DFT results

Formula	Space group	Case	lab value	Theory	Result
TmRhGe	Pnma, orthorhombic	(100) slab, outermost layer 2 Tm, subsurface Rh	-	r²SCAN	work function φ 3.2 eV
Ge4SiS6	Cc	(100) surface, ending in S over Ge, from the bulk band edges	-	r²SCAN+rVV10	valence band maximum below the vacuum level 5.7 eV
BaPt3Au2	P6/mmm, hexagonal	(10-10) slab, outermost layer a half-occupied layer of BaPt, subsurface Au	-	r²SCAN	directionally averaged tensile surface stress 1.3 N/m
InAl3As4	P-43m	(110) surface, ending in InAlAs2 over As, from the bulk band edges	-	r²SCAN	valence band maximum below the vacuum level 5.5 eV
57R-SiC	-	(10-14) slab, outermost layer Si (out of Si4C4), subsurface C (out of SiC), Si (out of SiC), a half-occupied layer of Si4C4, 2 C (out of SiC2), 2 Si, C, Si, a half-occupied layer of C, SiC (out of Si2C) and Si, from the bulk band edges	SiC (6H, P63mc): electron affinity = 3.45 eV	HSE06	EA 3.4 eV
CdAl4Sb4S	R3m, rhombohedral	Si replacing Al, Wyckoff position 3a (0, 0, 0.6)	-	HSE06	donor level (0/+) above E_v 1.32 eV; donor ionization energy (0/+) 0.02 eV
Sr2ZnN2	I4/mmm, tetragonal	C replacing N	-	HSE06	donor level (0/+) above E_v 0.42 eV; donor ionization energy (0/+) 1.25 eV; acceptor ionization energy (-/0) 1.05 eV; acceptor level (-/0) below E_c 0.63 eV
wurtzite-stannite Cu2CdGeS4	-	Cr replacing Cu, under the most favorable growth conditions for the defect	-	r²SCAN with HSE06 band edges	formation energy with the Fermi level at midgap 1.66 eV